Simulation summary

Calculations on the recoil ejection of Si(OH) from the surface of β-Si3N4(0001) with 6.0 OH and 6.0 NH per nm² (kick along the outward normal to the group Si(OH) as a whole, which has 3 Si-N bonds to the surface and whose Si lies 1.31 Å below the highest atom, 1.50 nm² cell at 0 K, one trajectory after a recoil of 22.09 eV) with r2SCAN molecular dynamics yield a max. Si(OH) restoring force of 9.16 eV/Å, an upward displacement of the Si(OH) at maximum restoring force of 1.17 Å, a θ of ejected Si(OH) (from the normal, on clearing the surface) of 39 °, an in-plane centre-of-mass kinetic energy of the Si(OH) group as it comes free of 1.57 eV, an E$_{kin}$ (rot. + vib.) of the outgoing Si(OH) as it escapes the surface of 0.18 eV and a total kinetic energy of the slab atoms at the moment the Si(OH) comes clear of 3.37 eV.